crystal & space group & method & remark & energy of formation [eV per atom] & expt. \\
\hline
Mn3ZnC & Pm-3m & LAK & doubtful: it includes the strain energy of another functional's geometry & 0.13 & - \\
ordered CoCuIn$_{0.5}$Ga$_{0.5}$ & P$\bar{6}$m2 & PET-OMat-S (machine-learned potential) & - & 0.11 & - \\
Mo$_2$S$_{10}$Sn$_2$Zr & P$\bar{3}$m1 & PET-OMat-S (machine-learned potential) & doubtful: it includes the strain energy of another functional's geometry & -0.61 & - \\
copper indium telluride & R$\bar{3}$m & SevenNet-l3i5 (machine-learned potential) & - & -0.12 & CuInTe2 (I-42d): formation enthalpy -107.1 kJ/mol \\